Within GGA-PBEsol, Sn5GeSi3C (Cm, no. 8) (P = 1 GPa) is found to have a calculated energy band gap of 0.00 eV.

MoAu4 (R-3m, no. 166) was studied in WC (remark: doubtful: it includes the strain energy of another functional's geometry), where its formation energy from the elements equals 0.13 eV atom⁻¹.

Within r²SCAN, Y2SiSe (I41/amd) is found to have a formation energy from the elements of -1.55 eV atom⁻¹.

Y2ZnGa3 (P3m1, no. 156) was studied in PET-OMAD-S (machine-learned potential), where its lowest optical-branch frequency at the BZ center (negative for an imaginary mode) equals 93.37 cm^-1.